Simulation summary

## (01-18) CuLuO2 surface (R-3m, No. 166)
r2SCAN meta-GGA results
remark: on (01−18), with the saddle 0.42 eV below the gas
barrier to splitting gaseous H2 in r2SCAN: 0 eV

## (001) MgNiTi surface (P4/nmm, No. 129)
r2SCAN meta-GGA results
remark: on (001), next to Mg
barrier to splitting gaseous H2 in r2SCAN: 0.652 eV
transition-state energy for splitting H2 in r2SCAN: 0.65 eV

## (101) Ca3OZn surface (Imma, No. 74)
r2SCAN meta-GGA results
remark: on the Ca3O2 side of (101), next to Ca
barrier to splitting gaseous H2 in r2SCAN: 0.32 eV
transition-state energy for splitting H2 in r2SCAN: 0.32 eV

## Ba3Cu2O6 (I4/mmm), (001) surface
r2SCAN meta-GGA results
remark: on (001), nearest to Ba and O
barrier to splitting gaseous H2 in r2SCAN: 0.198 eV
transition-state energy for splitting H2 in r2SCAN: 0.20 eV

## (100) Ag2GeHgSe2Te2 surface (C2, No. 5)
r2SCAN meta-GGA results
remark: on (100), next to Ag and Se
barrier to splitting gaseous H2 in r2SCAN: 1.567 eV
energy of H2's fragments side by side in r2SCAN: 1.45 eV
transition-state energy for splitting H2 in r2SCAN: 1.57 eV

## (100) Cu2GeHgS2Se2 surface (C2, No. 5)
r2SCAN meta-GGA results
remark: on (100), next to Cu and S
barrier to splitting gaseous H2 in r2SCAN: 1.494 eV
energy of H2's fragments side by side in r2SCAN: 1.45 eV
transition-state energy for splitting H2 in r2SCAN: 1.49 eV

## (0001) In2Mg7 surface (P-31m, No. 162)
r2SCAN meta-GGA results
remark: on (0001), next to Mg
barrier to splitting gaseous H2 in r2SCAN: 0.766 eV
transition-state energy for splitting H2 in r2SCAN: 0.77 eV
energy of H2's fragments side by side in r2SCAN: -0.42 eV

## (010) ordered TaTe0.5S1.5 surface (Imm2, No. 44)
r2SCAN meta-GGA results
remark: on the S side of (010), next to S
barrier to splitting gaseous H2 in r2SCAN: 1.669 eV
energy of H2's fragments side by side in r2SCAN: 0.50 eV
transition-state energy for splitting H2 in r2SCAN: 1.67 eV

## (10-11) Mg3OSc6 surface (R-3m, No. 166)
the study of a molecule's splitting in DFT (r²SCAN, on a path from the gas that only a learned potential relaxed) results
remark: on (10−11)
barrier to splitting gaseous H2 in r2SCAN: 0 eV

## (010) Sc7Si2Te2 surface (Imm2, No. 44)
r2SCAN meta-GGA results
remark: on the Sc side of (010), with the saddle 0.14 eV below the gas
barrier to splitting gaseous H2 in r2SCAN: 0 eV

## (001) OPbY surface (P4/nmm, No. 129)
r2SCAN meta-GGA results
remark: on the Y side of (001), nearest to Y
barrier to splitting gaseous H2 in r2SCAN: 0.139 eV

## (001) CrMn6N2Sn surface (P4/mmm, No. 123)
r2SCAN meta-GGA results
remark: on the Mn2N side of (001), next to Mn
barrier to splitting gaseous H2 in r2SCAN: 0.683 eV
energy of H2's fragments side by side in r2SCAN: -0.48 eV
transition-state energy for splitting H2 in r2SCAN: 0.68 eV